First-principles data

Formula	Symmetry	System	Functional	Remark	M_tot per cell [Bohr magnetons]	Maximum spin magnetic moment on a single atom [Bohr magnetons]
MgPSe3	-	bismuth-for-selenium substitution in a sheet, sublattice concentration 1/24	DFT-PBEsol	-	1	0.229
Cd3AsCl2Br	Pm, #6	neutral chlorine self-interstitial, 28-atom simulation cell	DFT-PBEsol	doubtful	0.333	0.065
ZnSeO3	Pnma, #62	phosphorus-for-oxygen substitution (1-fold site), 4.17% P doping	r2SCAN+D4	-	1	0.418
LuF3	Pm-3m, #221	hafnium-for-lutetium substitution, sublattice concentration 1/8	DFT-PBEsol	doubtful: the moment doesn't fit the electron count, so bands are partly filled on this k-mesh	0.841	0.296